First-principles data

Q: What does PBEsol give for the Mn2SiGe (100) surface (No. 4) (9.1 Å thick layer)?
A: The DOS within ~0.2 eV of E_F is 0.609 states/eV per atom, the near-E_F spin polarization is -23.47 % and the largest local magnetic moment (spin contribution) is 2.716 Bohr magnetons.

Task: estimate the r2SCAN result for the PtTe (10-10) surface (No. 194) (7.3 Å thick layer).
Answer: DOS within ~0.2 eV of E_F 0.485 states/eV per atom

Task: estimate the optB88-vdW result for a (001)-cut slab of AuSn4 (~10 Å thick).
Answer: DOS within ~0.2 eV of E_F 0.456 states/eV per atom

Q: What does PBEsol give for the ε-Cu3Sn (100) surface (No. 59) (4.3 Å thick layer)?
A: The DOS within ~0.2 eV of E_F is 0.512 states/eV per atom.

Task: estimate the r2SCAN result for the (010) surface of TiPdSi2 (Pmn21) (11.4 Å film).
Answer: DOS within ~0.2 eV of E_F 0.548 states/eV per atom

Task: estimate the PBE result for the RuPt4 (001) surface (No. 71) (20.7 Å thick layer).
Answer: DOS within ~0.2 eV of E_F 1.163 states/eV per atom

Q: What does PBEsol give for the Mn3As2 (010) surface (No. 12) (3.5 Å thick layer)?
A: The DOS within ~0.2 eV of E_F is 0.682 states/eV per atom, the near-E_F spin polarization is -37.59 % and the largest local magnetic moment (spin contribution) is 3.068 Bohr magnetons.

Q: What does PBE give for the TaW2 (001) surface (No. 69) (13.5 Å thick layer)?
A: The DOS within ~0.2 eV of E_F is 0.624 states/eV per atom.

Task: estimate the LDA result for the rocksalt cadmium oxide (001) surface (9.4 Å thick layer).
Answer: DOS within ~0.2 eV of E_F 0.174 states/eV per atom

Task: estimate the PBEsol result for the WC-type molybdenum monocarbide (11-20) surface (7.2 Å thick layer).
Answer: DOS within ~0.2 eV of E_F 0.455 states/eV per atom

Task: estimate the r2SCAN result for TaSi2 (tantalum disilicide) (No. 139).
Answer: DOS within ~0.2 eV of E_F 0.265 states/eV per atom

Q: What does vdW-DF-cx give for the (100) surface of NbW2 (Fmmm) (6.4 Å film)?
A: The DOS within ~0.2 eV of E_F is 1.223 states/eV per atom.

Q: What does PBEsol give for a (110) slab of tetrataenite (NiFe) (7.0 Å thick layer)?
A: The DOS within ~0.2 eV of E_F is 1.060 states/eV per atom, the near-E_F spin polarization is -66.36 % and the largest local magnetic moment (spin contribution) is 2.891 Bohr magnetons.

Q: What does r2SCAN+rVV10 give for the epsilon-Ag3Sn (100) surface (No. 59) (4.9 Å thick layer)?
A: The DOS within ~0.2 eV of E_F is 0.521 states/eV per atom.

Task: estimate the PBE result for a (10-11) slab of Mo2N (dimolybdenum nitride) (No. 166) (12.2 Å thick layer).
Answer: DOS within ~0.2 eV of E_F 0.612 states/eV per atom

Task: estimate the PW91 result for Ti2CN (R-3m).
Answer: DOS within ~0.2 eV of E_F 0.323 states/eV per atom and average band velocity magnitude at E_F 6.145 10⁵ m/s